Calculated properties

Task: estimate the r2SCAN result for ThW$_{2}$O$_{8}$ (I4/m).
Answer: theoretical bandgap energy 4.5 eV